{"formula": "Pb8Sn2Se6Te3S", "sg": "Pm", "xc": "MN15", "remark": "doubtful: it includes the strain energy of another functional's geometry", "energy of mixing from Pb4SnSe3Te2 and Pb4SnSe3S2 in the R3m structure [meV/atom]": 6.961}
{"formula": "Pb4SnSe3TeS", "sg": "Pm", "xc": "r²SCAN", "remark": "doubtful: it includes the strain energy of another functional's geometry", "energy of mixing from Pb4SnSe3Te2 and Pb4SnSe3S2 in the R3m structure [meV/atom]": 17.93}